Task: estimate the r2SCAN-D4/SMD//B3LYP-D4 result for aqueous Si-O scission with HF as the etching species (Si(OH)3-OSi(OH)3 cluster for SiO2) (6 further explicit waters, etchant at 1 mol/L, associative path) (remark: this method missed its lab check).
Answer: relative Gibbs energy of the post-reaction complex (25 °C, separated reactants as zero) -10.6 kJ mol⁻¹

Task: estimate the r2SCAN ΔSCF result for a selenium–silicon defect pair (SeAs–SiAs) in cubic GaAs (charge 0, atom: Se with 4 Ga at 2.54 to 2.60 Å, part of the defect) (remark: such values missed their lab check, which had only other elements; one k-point can split like atoms by about 0.3 eV).
Answer: Se 3d core-level binding energy shift relative to substitutional Se on the As site in charge state +1 -0.28 eV, Se 3d initial-state CLS vs. Se_As (q = +1) -0.28 eV and final-state component of the Se 3d CLS (vs. Se_As with q = +1) 0.00 eV

Task: estimate the optB86b-vdW on r2SCAN geometries result for gallium diffusion by exchange with a vacancy in V2AlC in P63/mmc, #194 (on Al's site, paired with a vacancy of Al) (remark: not checked against measurements).
Answer: solute–vacancy binding energy (positive = attractive) 0.06 eV

Q: What does r2SCAN with a full core hole give for an O atom (neighbours In at 2.08 Å (which has 5 O), In at 2.11 Å (5 O), In at 2.27 Å (6 O), In at 2.27 Å (5 O)) in amorphous ternary oxide containing indium and zinc in a mole ratio of 5 to 1 (defect-free, quenched sample 2, 1 eV broadening, energy scale calibrated to ZnO's measured peak) (remark: such values missed their lab check; a learned potential made the glass)?
A: The E_onset (O K-edge, σ = 0.25 Mb) is 531.77 eV, the intensity-weighted mean energy of the O K-edge absorption (528–548 eV) is 538.37 eV, the energy position of peak 1 of 3 in the O K-edge X-ray absorption near-edge structure is 533.7 eV, the energy of the 2nd of 3 maxima in the oxygen K-edge X-ray absorption spectrum is 535.8 eV and the E_peak (O K-edge absorption, peak 3 of 3) is 537.9 eV.

Task: estimate the HSE06 result for a sodium-on-indium substitution (NaIn) in zinc blende InP (net spin 0 μB at charge 0 and 1 μB at charge -1) (remark: the spin is unsure).
Answer: (0/-1) CTL above the VBM 0.27 eV and (0/-1) CTL below the CBM 1.08 eV

Q: What does HSE06 give for a gallium–nitrogen defect pair (GaZr–NO) in m-ZrO2 (charge +1, spin 1/2, on the O site with 3 Zr at a mean 2.09 Å, about C1 symmetry, nucleus: Zr with 7 O at 2.02 to 2.37 Å, 3.29 Å from the atom with the most spin) (remark: this charge is never the stable one; the isotropic part is numerically unsure by about 3 MHz; the isotropic part lacks core polarization)?
A: The isotropic hyperfine parameter a for zirconium-91 is -8.72 MHz.

Q: What does r2SCAN give for an O atom (bonded to 1 In, 1 Ga and 2 Zn at 1.84 to 2.21 Å) in amorphous 1:1:2 indium-gallium-zinc oxide (defect-free, quenched sample 8) (remark: such values missed their lab check; a learned potential made the glass)?
A: The NQCC C_Q for ¹⁷O is 3.80 MHz and the electric field gradient asymmetry parameter is 0.68.

Q: What does RPBE on r2SCAN geometries give for the recoil ejection of H from the surface of amorphous HfO2 with 6.7 OH per nm² (kick along the outward normal to the H atom, which has 1 H-O bond to the surface and is outermost, 1.19 nm² cell at 0 K) (remark: not checked against measurements; a learned potential made the glass)?
A: The energy required to fully detach neutral H without re-optimisation of any atomic positions is 4.97 eV.

Q: What does r2SCAN give for antipolar orthorhombic (Pbca) HfO2 with Ti on 12.5% of the cation sites (clamped to the polar phase's (111) plane at 0% biaxial strain, in its own lowest orientation, one quasi-random Hf28Ti4O64 cell) (remark: not checked against measurements)?
A: The relative energy (polar Pca2_1 film = 0) is -7.7 meV per formula unit.

Q: What does HSE06 on r2SCAN geometries give for a Ga atom (with a share of the trapped electrons; neighbours O at 1.88 and 1.99 Å; H at 1.58 Å; nearest metal Ga at 2.40 Å; 1.0 Å from the defect) at an O vacancy with one H 2.3 Å away (charge -1; as H on metal; the missing O was bonded to 3 Ga; the metals nearest to the vacant site are Ga at 1.0 Å, Ga at 1.7 Å, Ga at 3.0 Å, Ga at 3.5 Å and Ga at 3.6 Å) in non-crystalline Ga2O3 (remark: such values missed their lab check; a learned potential made the glass; metals trap two of the electrons; includes a lasting rearrangement of the glass; the sign means little, as η is near 1)?
A: The ⁷¹Ga quadrupole coupling constant (C_Q) is 27.9 MHz and the electric field gradient asymmetry parameter is 0.99.

Q: What does ωB97M-V/SMD//B3LYP-D4 give for the second intermediate in the aqueous cleavage of the Si-Ge bond of Si(OH)F2-GeH3 (a cluster model of SiGe) by OH⁻ (3 further explicit waters, etchant at 1 mol/L, associative path; at this point: with the bond broken and a new group on the center)?
A: The IAO-derived charge of the silicon center is 2.05 e and the partial charge on the leaving germanium from intrinsic atomic orbital analysis is -0.34 e.

Task: estimate the ωB97M-V/SMD//B3LYP-D4 result for the third transition state in the aqueous cleavage of the Si-Si bond of SiH(OSiH3)(SiH3)-SiH3 (a cluster model of silicon's native oxide) by NH2O⁻ (3 further explicit waters, etchant at 1 mol/L, associative path; at this point: H transfer).
Answer: IAO-derived charge of the silicon center 1.22 e and partial charge on the leaving silicon from intrinsic atomic orbital analysis 0.04 e